Calculated properties

Compound & Space group & Method & Result \\
\hline
Ni$_{2}$Pt & Immm & HSE & computed E$_{g}$ 0.0 eV \\
ZrFe4Rh & F-43m & r²SCAN & net magnetization 1.8 μ_B/atom \\